HSE06 predicts that the (10-10) surface of hexagonal CsVCl3 in P63/mmc (12.4 Å film) (remark: not the ground state) has an EA of 0.84 eV.
HISS predicts that the (100) surface of In4AlAsSb4 in Imm2 (9.0 Å film) has an EA of 3.74 eV.
HSE06 predicts that the (001) surface of Cs3AuGe4 in Pmmn (12.2 Å film) has an EA of 2.16 eV.
r2SCAN gives an ordered Ga₀.₂₅Al₀.₇₅As₀.₅Sb₀.₅(112̄0) slab in P3m1 (6.3 Å film) an EA of 4.46 eV.
PBEsol gives a Na₂HgF₄(0 1 0) slab in C2/m (6.8 Å film) an EA of 4.05 eV.
LDA predicts that the (11-20) surface of ZnAlSbTe in R3m (4.3 Å film) has an EA of 3.53 eV.
WC predicts that a Ca₂ZrO₄(0 1 0) slab in Pbam (4.9 Å film) has an EA of 0.96 eV.
r2SCAN gives a Ba₃Cu₂O₅(0 1 0) slab in Immm (6.1 Å film) an EA of 2.80 eV.
HSE06 gives the (110) surface of MgHgTe2 in I-42d (13.7 Å film) an EA of 3.82 eV.
r2SCAN+D3(BJ)-ATM predicts that a GaAl₃N₃As(112̄0) slab in P3m1 (8.2 Å film) has an EA of 3.70 eV.
PBEsol gives a Zn atom occupying a P lattice site (Zn(P)) in a sheet of AgP₂VS₆ (1 in 4) (remark: not the ground state; doubtful) an EA of 5.63 eV.
r2SCAN predicts that a Tl₂ZnF₄(1 0 0) slab in I4/mmm (6.2 Å film) has an EA of 2.81 eV.